With ωB97M-V/C-PCM//B3LYP-D4, we obtain for Si-Ge bond breaking by OH⁻(aq) in SiGe modeled as a Si(GeH3)(OH)2-GeH3 cluster (no further explicit waters, etchant at 1 mol/L, associative path) (remark: this method missed its lab check; with so few waters the barrier may be far off; ωB97M-V's barriers for Ge and SiGe are far above those from measured etch rates) an effective activation Gibbs energy at 25 °C (maximum rise above the lowest preceding minimum, reactants included) of 49.2 kJ/mol and a per-bond log10 TST rate (rate in s⁻¹) for 1 M etchant at T = 25 °C of 4.2.

With DFT-PBEsol, we obtain for perovskite BaZrO3 with 1 Si for Zr in 8 formula units (stress-free, space group P1) (remark: not checked against measurements; its symmetry isn't settled) a lowest zone-center optical phonon frequency of the 40-atom cell without LO-TO splitting of 24 cm^-1 and a frequency of the highest zone-center optical mode (40 atoms per cell, no LO/TO splitting) of 815 cm^-1.